Compound  Symmetry  Theory  Result
Al5CuPdLa  Imm2, no. 44  r2SCAN  electrons per atom (filled shells, La 5d) 2.2; band centre from the Fermi level (filled shells, La 5d) -2.43 eV; electrons per atom (filled shells, La 4f) 0.2; band centre from the Fermi level (filled shells, La 4f) -1.65 eV; electrons per atom (filled shells, Pd 4d) 9.3; band centre from the Fermi level (filled shells, Pd 4d) -4.50 eV
CuPd5Mn4  Pmmm, no. 47  r2SCAN  electrons per atom (filled shells, Mn 3d) 5.4; band centre from the Fermi level (filled shells, Mn 3d) -3.38 eV; electrons per atom (filled shells, Pd 4d) 9.4; band centre from the Fermi level (filled shells, Pd 4d) -3.22 eV; electrons per atom (filled shells, Cu 3d) 9.8; band centre from the Fermi level (filled shells, Cu 3d) -2.16 eV
TaLaBa2O6  Fm-3m, no. 225  r2SCAN  electrons per atom (filled shells, Ba 5p) 5.9; band centre from the valence band top (filled shells, Ba 5p) -11.28 eV; electrons per atom (filled shells, La 5d) 1.4; band centre from the valence band top (filled shells, La 5d) -2.27 eV; electrons per atom (filled shells, La 4f) 0.3; band centre from the valence band top (filled shells, La 4f) -1.18 eV
Ni2PdAl2  P4/mbm  r2SCAN  electrons per atom (filled shells, Ni 3d) 8.9; band centre from the Fermi level (filled shells, Ni 3d) -2.06 eV; electrons per atom (filled shells, Pd 4d) 9.3; band centre from the Fermi level (filled shells, Pd 4d) -3.06 eV; electrons per atom (filled shells, Al 3p) 2.4; band centre from the Fermi level (filled shells, Al 3p) -4.03 eV
PdPt12Cu3  P4/mmm  r2SCAN  electrons per atom (filled shells, Pd 4d) 9.3; band centre from the Fermi level (filled shells, Pd 4d) -2.78 eV; electrons per atom (filled shells, Pt 5d) 9.0; band centre from the Fermi level (filled shells, Pt 5d) -3.40 eV; electrons per atom (filled shells, Cu 3d) 9.7; band centre from the Fermi level (filled shells, Cu 3d) -2.28 eV
YbHAt  P4/nmm, no. 129  r²SCAN+rVV10  electrons per atom (filled shells, Yb 5d) 1.6; band centre from the valence band top (filled shells, Yb 5d) -5.29 eV; electrons per atom (filled shells, Yb 4f) 13.9; band centre from the valence band top (filled shells, Yb 4f) -0.10 eV; electrons per atom (filled shells, H 1s) 1.1; band centre from the valence band top (filled shells, H 1s) -5.25 eV
C11H18N8O3  Pmn2_1, no. 31  r²SCAN+rVV10  electrons per atom (filled shells, C 2p) 2.4; band centre from the valence band top (filled shells, C 2p) -4.99 eV; electrons per atom (filled shells, H 1s) 0.6; band centre from the valence band top (filled shells, H 1s) -5.48 eV; electrons per atom (filled shells, O 2p) 4.6; band centre from the valence band top (filled shells, O 2p) -3.31 eV
Rh4HfSc2Y  R-3m, no. 166  r2SCAN  electrons per atom (filled shells, Y 4d) 2.1; band centre from the Fermi level (filled shells, Y 4d) -2.91 eV; electrons per atom (filled shells, Sc 3d) 1.7; band centre from the Fermi level (filled shells, Sc 3d) -2.77 eV; electrons per atom (filled shells, Hf 5d) 2.8; band centre from the Fermi level (filled shells, Hf 5d) -3.20 eV
HfTiRuIr  F-43m  r2SCAN  electrons per atom (filled shells, Hf 5d) 3.0; band centre from the Fermi level (filled shells, Hf 5d) -3.77 eV; electrons per atom (filled shells, Ti 3d) 2.7; band centre from the Fermi level (filled shells, Ti 3d) -3.02 eV; electrons per atom (filled shells, Ru 4d) 7.4; band centre from the Fermi level (filled shells, Ru 4d) -3.18 eV
Zr5PdIn4  P4/mmm  r2SCAN  electrons per atom (filled shells, Zr 4d) 3.1; band centre from the Fermi level (filled shells, Zr 4d) -1.64 eV; electrons per atom (filled shells, Pd 4d) 9.2; band centre from the Fermi level (filled shells, Pd 4d) -3.57 eV; electrons per atom (filled shells, In 5s) 1.1; band centre from the Fermi level (filled shells, In 5s) -6.13 eV
Ga2Pd4Y  P4_2/mnm, no. 136  r2SCAN  electrons per atom (filled shells, Y 4d) 1.9; band centre from the Fermi level (filled shells, Y 4d) -2.69 eV; electrons per atom (filled shells, Pd 4d) 9.3; band centre from the Fermi level (filled shells, Pd 4d) -3.19 eV; electrons per atom (filled shells, Ga 4s) 1.2; band centre from the Fermi level (filled shells, Ga 4s) -7.05 eV
Li4NCl  R-3m, no. 166  r2SCAN  electrons per atom (filled shells, N 2p) 5.0; band centre from the valence band top (filled shells, N 2p) -1.06 eV; electrons per atom (filled shells, Cl 3p) 5.7; band centre from the valence band top (filled shells, Cl 3p) -5.54 eV
Ru8Ca3SrBa12O36  P-3m1, no. 164  r2SCAN  electrons per atom (filled shells, Ba 5p) 5.9; band centre from the valence band top (filled shells, Ba 5p) -11.59 eV; electrons per atom (filled shells, Ru 4d) 5.6; band centre from the valence band top (filled shells, Ru 4d) -4.25 eV; electrons per atom (filled shells, O 2p) 5.1; band centre from the valence band top (filled shells, O 2p) -2.72 eV
Ga3TlI4  Cmmm, no. 65  r²SCAN+rVV10  electrons per atom (filled shells, I 5p) 5.1; band centre from the valence band top (filled shells, I 5p) -2.66 eV
AuCu3F8  P-1, no. 2  r²SCAN+U  electrons per atom (filled shells, Cu 3d) 9.1; band centre from the valence band top (filled shells, Cu 3d) -4.02 eV; electrons per atom (filled shells, Au 5d) 9.1; band centre from the valence band top (filled shells, Au 5d) -2.39 eV; electrons per atom (filled shells, F 2p) 5.7; band centre from the valence band top (filled shells, F 2p) -4.38 eV
Ba6As2NSe  P2_1/c, no. 14  r²SCAN+rVV10  electrons per atom (filled shells, Ba 5p) 6.0; band centre from the Fermi level (filled shells, Ba 5p) -14.26 eV; electrons per atom (filled shells, As 4s) 1.8; band centre from the Fermi level (filled shells, As 4s) -10.04 eV; electrons per atom (filled shells, As 4p) 4.8; band centre from the Fermi level (filled shells, As 4p) -2.08 eV